LaOsH6 (space group R-3m), on the lattice of ThOsH6; DFT (r2SCAN); net magnetic moment: 0.1 μB per atom
ordered Fe3Sn0.5Ge0.5 (space group No. 123), using the Fe6AlGe cell parameters; r2SCAN+rVV10; net magnetic moment: 1.9 μB per atom
Ce6Ga2NO (space group No. 225); MS-PBEl; net magnetic moment: 0.4 μB per atom
Na2MnSnCl6 (space group R3), on the lattice of Na2MnSnBr6; DFT (r2SCAN); net magnetic moment: 0.5 μB per atom
TaCo2Ga (space group Fm-3m); v2-sregTM; net magnetic moment: 0.5 μB per atom
CdHgO4V (space group No. 8); DFT (LDA); net magnetic moment: 0.1 μB per atom
CuPd2V (space group No. 119); vdW-DF-cx; net magnetic moment: 0.3 μB per atom
Ge3Mn2S2Se3 (space group No. 160), P = 0.5 GPa; DFT-PBEsol; net magnetic moment: 1.0 μB per atom
alpha-O4Sr2V (space group No. 139); DFT-PBEsol; net magnetic moment: 0.1 μB per atom
AlMnNiRu (space group No. 216); AM05; net magnetic moment: 1.0 μB per atom
As2BaCoNi (space group No. 119); LAK; net magnetic moment: 0.4 μB per atom
Mn4Zn3GaGe4 (space group Amm2); DFT-PBEsol; net magnetic moment: 0.7 μB per atom
manganese metasilicate (MnSiO3) (space group No. 148), biaxially strained by +0.8% in the (0001) plane; HISS; net magnetic moment: 0.0 μB per atom
As2CaMn2 (space group No. 164), +3% (0001) biaxial strain, out-of-plane dimension fixed; TM (remark: not the ground state); net magnetic moment: 1.2 μB per atom
CoNiSi2Zr (space group No. 119), [001] axis strained uniaxially by +2%; AM05; net magnetic moment: 0.0 μB per atom
CoO4Rh (space group No. 10); HSE06+D3(BJ); net magnetic moment: 0.3 μB per atom
Ca3Fe2O9Pb (space group No. 164); DFT-PBEsol; net magnetic moment: 0.4 μB per atom
Fe2PdPt (space group No. 123); DFT (LDA); net magnetic moment: 1.5 μB per atom
Ni4O8Sr (space group No. 166); DFT-PBEsol; net magnetic moment: 0.1 μB per atom
Co2PtTi (space group No. 123), -2.25% (001) biaxial strain, out-of-plane dimension fixed; r2SCAN+rVV10 (remark: doubtful); net magnetic moment: 0.5 μB per atom
CoPd (space group P4/mmm); DFT (r2SCAN); net magnetic moment: 1.2 μB per atom [observed: CoPd (Fm-3m): saturation moment per atom = 1.16 μB (extrapolated to 0 K and infinite field, magnetic induction)]
CuV2O6 (space group P-1); WC; net magnetic moment: 0.1 μB per atom
F4NiZn (space group No. 82); hybrid DFT (HSE06); net magnetic moment: 0.3 μB per atom
vanadium monoselenide (VSe) (space group No. 194), [0001] axis strained uniaxially by -2%; r2SCAN-L (remark: not the ground state); net magnetic moment: 1.4 μB per atom